First-principles data

LaMnCuGe$_2$ (I-4m2, #119), (104) face by r2SCAN → surface energy 1.1 J/m2
NbV2C (Cmcm), (021) surface by r2SCAN → surface energy 2.8 J/m2
PaCo2 (I41/amd), (110) surface by r2SCAN (remark: perhaps lowered by a distortion) → surface energy 1.2 J/m2
Fe$_6$Al$_2$C (Fm-3m, #225), (311) face by PBEsol → surface energy 2.6 J/m2
Mn$_2$WF$_7$ (C2, #5), (100) face by r²SCAN+U → surface energy 0.4 J/m2
Nb$_2$Mn$_3$Be (R-3m, #166), (10-14) face, without spin polarization by PBEsol → surface energy 3.3 J/m2
ZrTi$_3$Mn$_4$Fe$_4$ (P-4m2, #115), (211) face by r2SCAN → surface energy 2.2 J/m2
Mn2SiO4 (I-42d), (110) surface by r²SCAN+U → surface energy 1.0 J/m2
BaCl2F7 (P1), (01-1) surface by r2SCAN → surface energy 0.2 J/m2
Hf4FeC3 (P63/mmc), (0001) surface by r2SCAN → surface energy 1.6 J/m2
S (R-3, #148), (01-12) face by r²SCAN+rVV10 → surface energy 0.2 J/m2
LiMn2In (F-43m), (110) surface by r2SCAN → surface energy 1.1 J/m2